First-principles data

crystal; space group; system; theory; remark; E_vac − E_CBM [eV]
HfZr3Se8; No. 166; isolated sheet, 1L; GAM; -; 4.89
Ca2MnBr6; -; Te-for-Br substitution (Te_Br) (next to 2 Ca and 1 Mn) in a sheet, 1 out of 18; GGA-PBEsol; doubtful; 5.32
Pb5Se2Te3(11-20); No. 166; t_film = 6.7 Å; GGA-PBEsol; -; 4.32
InAl4As3Sb2(010); No. 8; t_film = 8.4 Å; GGA-PBEsol; -; 4.21
Ga2TeSe; No. 186; isolated sheet, thickness of 3 layers; HSE06+D3; doubtful; 4.54
V2AgO6(100); No. 2; t_film = 10.4 Å; HSE; doubtful; 6.20
Sr3SSe2(11-20); No. 164; t_film = 10.8 Å; vdW-DF3-opt1; -; 2.56
Pb2SnS3(100); No. 71; t_film = 8.3 Å; TASK; -; 2.46
BeCd3Te4(100); No. 121; t_film = 15.7 Å; vdW-DF3-opt2; -; 4.89
cadmium(II) iodide (CdI2); No. 166; isolated sheet, 1L; HISS; -; 3.52
TlMnCl3; Pnma; (001) surface, 14.4 Å film; GGA-PBEsol; -; 3.73
PtPdTe2Se2(010); No. 7; t_film = 6.5 Å; GGA-PBEsol; -; 4.66
AgCdInSe3(010); No. 8; t_film = 4.3 Å; PBEsol+D3(BJ); -; 3.82
Hg2Zn3Te5; Cm; (010) surface, 4.4 Å film; HSE; -; 3.15
lithium peroxide (LiO); No. 187; (11-20) facet, t_film = 7.8 Å; GGA-PBEsol; -; 2.65
LiCl; F-43m; (110) surface, 3.8 Å film; LAK; -; 1.64
PbI2; P3m1; sheet, 3 layers; r2SCAN+rVV10; -; 3.74
LiTlCl4; C2/m; sheet, 2 layers; r2SCAN+D3(BJ); -; 5.75
vacancy-ordered double perovskite rubidium hexaiodopalladate(111); -; t_film = 19.1 Å; LAK; -; 5.37
Hg3Zn2Te5(100); No. 5; t_film = 10.0 Å; r²SCAN; -; 3.97
InGa2BAs4(010); No. 8; t_film = 3.9 Å; HSE03; -; 3.73
Y2Cu2GeSn(11-20); No. 156; t_film = 4.4 Å; r2SCAN+SOC; -; 3.37
ScAgTe2O8; Cmmm; (010) surface, 10.7 Å film; HSE; -; 5.53
Cs2PdHgCl6; I4/mmm; (100) surface, 11.1 Å film; optB88-vdW; -; 4.85